Calculated properties

RaSb2O6 in P-31m, No. 162 | DFT-HSE06 | calculated Eg^dir: 4.777 eV
Hf2NbZr3GeSi2 in Amm2 | r2SCAN+rVV10 | DOS within ~0.4 eV of EF: 0.404 states/eV per atom
Cu2CdIn2Se5 (0 1 0) surface in Cm, No. 8, 8.3 Å film | HSE12 | VBM depth below vacuum: 5.80 eV
PtSeTe in P3m1, No. 156 | r2SCAN+rVV10+SOC | DOS within ~0.4 eV of EF: 0.353 states/eV per atom
B20 CoSi, Hf_Co, 6.25% Hf | DFT-PBEsol | calculated E_gap (HOMO-LUMO): 0.000 eV
Pt5Ag in P4/mmm, neutral Ag vacancy, 24-atom cell, Pt-rich | PET-OMAD-S (machine-learned potential) | defect formation energy: 1.45 eV
Zn2SiO4 in P-3m1, No. 164, N_O (4-fold site), 6.25% N | DFT-HSE06 | calculated largest gap near EF: 3.211 eV | calculated E_gap (HOMO-LUMO): 0.000 eV | net magnetic moment of the simulation cell (spin only): 1 μB | largest atomic spin magnetic moment: 0.471 μB [experiment: undoped Zn2SiO4 (willemite, R-3): band gap 5.4 eV]
GaTaO4 (0 0 1) surface in C2/m, No. 12, 12.8 Å film | DFT-HSE06 | calculated Eg^dir: 5.545 eV